Compound & Space group & Theory & Remark & Result \\
\hline
Zr2Ti2Si3GeTe4 & Fmm2 & PET-MAD-S 1.6 (machine-learned potential) & doubtful: it relaxed to a cell whose proportions differ from the given one's by over 8% & average volume per atom 22.2 A^3/atom \\
Ag4Au3 & Immm, orthorhombic & SevenNet-l3i5 (machine-learned potential) & without LO-TO splitting & highest phonon wavenumber at q = 0 (without LO–TO splitting) 145 1/cm \\